First-principles data

[HSE] InGa2AlSb2As2 in Cm: computed smallest direct gap = 0.869 eV
[GGA-PBEsol] TaFeAuAl in F4̄3m, #216 (remark: not the ground state; without LO-TO splitting): highest zone-center phonon = 252 cm⁻¹
[optPBE-vdW] Mo₃RuCN₃ in Pm, #6: volume = 10 Å³ per atom
[MACE-MPA-0 (machine-learned potential)] LaPt₂Al₂ in P4/mmm, #123 (remark: without LO-TO splitting): highest zone-center phonon = 342 cm⁻¹
[PET-OMat-S (machine-learned potential)] MgZnSe₂ in R3m, #160, pressurized to 6 GPa: mean lattice thermal conductivity at 300 K = 8.694 W/(m K), lattice thermal conductivity across the c axis at 300 K = 9.169 W/(m K), lattice thermal conductivity along the c axis at 300 K = 7.743 W/(m K), mean lattice thermal conductivity at 300 K with a single isotope of each element = 9.010 W/(m K)
[r²SCAN] Cd₂OTe in I4̄2d, #122: volume = 24 Å³ per atom
[GGA-PBEsol] ZnCrF₆ in R3̄, #148, +2.4% axial strain in the [0001] direction: magnetic moment = 0.2 μB per atom
[r²SCAN] LiAgGa₂Te₄ in I4̄2m, #121: formation energy = -0.5 eV per atom
[GGA-PBEsol] CsVP2 in Fd-3m: formation energy = -0.3 eV per atom
[GGA-PBEsol] Pt₈AgAu in P2/m, #10: volume = 15 Å³ per atom
[PET-MAD-S 1.6 (machine-learned potential)] SrN₆ in Fddd, #70, pressurized to 5 GPa (remark: without LO-TO splitting): highest zone-center phonon = 2208 cm⁻¹
[r²SCAN] silicon phosphide in I4mm, #107: phonon-limited resistivity at 300 K = 5 μΩ cm
[GGA-PBEsol] Ge₂Si in P3m1, #156: volume = 22 Å³ per atom
[HSE] InGaAl₂Sb₄ in I4̄, #82: formation energy = -0.3 eV per atom
[r²SCAN+rVV10] manganese disulfide in Pa3̄, #205: density of states within about 0.4 eV of the Fermi level = 0.288 states/eV per atom, spin polarisation near the Fermi level = -98.08 %, largest spin moment on one atom = 1.134 μB; vs observed: MnS2 (pyrite, Pa-3): ordered moment 5 μB (for Mn)
[r²SCAN] In4N3Sb in Pm: density of states within about 0.2 eV of the Fermi level = 0.129 states/eV per atom